Calculated properties

compound; space group; theory; spin splitting of the valence band [meV]; spin-splitting parameter α of the valence band [eV Å]; conduction-band spin splitting [meV]; spin-splitting coefficient α_CB [eV Å]
CsRbSiTeS2; C2/m; r²SCAN + SOC; 0.00; 0.00; 0.00; 0.00
MoMn2P12; C2/c; r²SCAN + SOC; 0.00; 0.00; 0.00; 0.00